Calculated properties

Crystal, Case, Functional, Remark, Phonon frequency (below which 50% of the heat is carried) [THz], Phonon mean free path (below which 50% of the heat is carried) [nm]
monoclinic gallium(III) oxide, "substitutional cerium on the gallium site (CeGa), Ga(oct) site, q = +1, N_def = 1×10²⁶ m⁻³, 300 K, relaxation-time approx., no scattering by free electrons or holes", r²SCAN + T-matrix and Boltzmann transport, this method missed its lab check on dopants that give free carriers; the defect's scattering is probably a little low, 2.2, 41